Calculated properties

r²SCAN+rVV10 gives the (010) surface of CoPt5 (Cmmm) (17.4 Å film) a workfunction of 5.52 eV.
HSE06 hybrid DFT gives Ag3Bi3ZrS8 (R-3m) a computed maximum gap around the Fermi energy of 1.272 eV and a computed energy separation between the highest filled and lowest empty states of 1.272 eV.
DFT-LDA predicts that the (100) facet of AgLaOSe (P4/nmm) (10.2 Å thin film) has an electron affinity of 3.25 eV.
r2SCAN meta-GGA gives the (110) facet of CaLa2Mg (P4mm) (7.8 Å thin film) (remark: doubtful) a DOS within ~0.2 eV of E_F of 1.339 states/eV per atom.
BEEF-vdW predicts that the (110) surface of Zr2CrZn (P4/mmm) (9.2 Å film) has a workfunction of 4.21 eV.
DFT (PBEsol) predicts that Ag2S2SeSn (Cmc21) has a Voigt–Reuss–Hill shear modulus of 13.54 GPa, a Young's modulus (Voigt–Reuss–Hill average) of 37.64 GPa, a Poisson's ratio ν_H in the Hill approximation of 0.390, a longitudinal wave velocity of the polycrystalline aggregate of 3.740 km/s, a transverse sound velocity v_t of the polycrystalline aggregate of 1.589 km/s and a θ_D^el of 183.8 K.
rVV10 predicts that ordered MoS0.6Se1.4 (Cm) has a bulk modulus B_0 of 51 GPa.
r²SCAN+rVV10 gives a Mn_Cu center in CuNaS3Zr (Cmcm) (1 of 6 replaced) a total magnetization of the cell of 4.003 μ_B and a largest local spin magnetic moment μ_spin of 3.857 μ_B.
HSE03 predicts that the (010) facet of FeNi6Pd2 (C2/m) (5.3 Å thin film) has a magnetic moment per atom of 1.08 μ_B/atom.
Stillinger-Weber (force field) gives Hg3STe2 (I-4m2) (remark: without LO-TO splitting) a highest optical phonon frequency at Γ of 327 cm^-1.
BEEF-vdW gives CoFePdNi (P2/m) a DOS within ~0.4 eV of E_F of 0.897 states/eV per atom, a spin polarisation of the electronic states near the Fermi level of -66.89 % and a largest local spin magnetic moment μ_spin of 2.815 μ_B.
HSE03 predicts that a N_S center (next to 3 Ta) in S2Se8Sn3Ta2 (P3m1) (1 of 6 replaced) has a DOS within ~0.4 eV of E_F of 0.276 states/eV per atom.
r2SCAN meta-GGA gives a neutral He interstitial in TiNi2Al5 (I4/mmm) (32-atom cell, from the pure elements) a defect formation energy of 5.17 eV.
DFT (PBEsol) predicts that alpha-zirconium monosilicide (Pnma) has a DOS within ~0.2 eV of E_F of 0.260 states/eV per atom.
HSE06 hybrid DFT gives the (100) surface of CoPdNi (C2/m) (15.9 Å film) a DOS within ~0.2 eV of E_F of 0.303 states/eV per atom, a spin polarisation of the electronic states near the Fermi level of -28.22 % and a largest local spin magnetic moment μ_spin of 2.266 μ_B.
r²SCAN+D3(BJ)-ATM+SOC gives lanthanum trihydride (P63/mmc) a computed band-gap energy of 0.86 eV. Experimentally, LaH3 (Fm-3m) has an optical gap of 1.87 eV.
HSE06+D3 gives a sheet of TaOI2 (C2/m) (2 layers) an energy of cleavage of 0.18 J m⁻².
DFT (PBEsol) predicts that a neutral S vacancy (site 2 of 5) in W2Sn2S7Se (Cm) (36-atom cell, from the pure elements) has a defect formation energy of 1.00 eV.
AM05 predicts that a Be_Sn center in scrutinyite-type tin dioxide (1 of 8 replaced) has a total magnetization of the cell of 2 μ_B and a largest local spin magnetic moment μ_spin of 0.499 μ_B.
BLYP gives the (11-20) facet of AlCoLa2O6 (R-3) (8.0 Å thin film) an ionization energy of 4.64 eV.
PBEsol+D3 gives an atomically thin sheet of 4H-lead iodide (P63mc) (1L) an ionization energy of 6.17 eV.
DFT-LDA gives the (100) surface of Be2SnGeP4 (I-4) (10.5 Å film) (remark: doubtful: the cells may differ in a second way, such as a distortion that only some of them made, so their differences needn't come from the stated change) an electron affinity of 4.23 eV.
DFT (PBEsol) gives the (11-20) surface of Ba2PtGa (R3m) (4.5 Å film) a specific surface energy of 0.51 J m⁻².
r²SCAN+rVV10 predicts that a neutral B interstitial in Zr4PN2 (Cmcm) (28-atom cell, from the pure elements) (remark: doubtful: it includes the strain energy of another functional's geometry) has a defect formation energy of 0.93 eV.